| crystal | case | method | remark | average Na nearest-neighbor distance [Å] | Na offset from the regular lattice position [Å] | mean nearest-neighbour distance at the substitution site in the pristine host [Å] |
|---|---|---|---|---|---|---|
| ZnSe (F-43m) with Na on 3.12% of the Zn sites (6.9×10²⁰ cm⁻³) | periodic array of neutral dopants, at the undoped r2SCAN lattice, site symmetry -43m | r2SCAN meta-GGA | not checked against measurements | 2.669 | 0.00 | 2.454 |